First-principles data

1. Fe2 Ge3 La2 Si1 in P-1: r2SCAN+rVV10 density of states within about 0.4 eV of the Fermi energy 0.548 states/eV per atom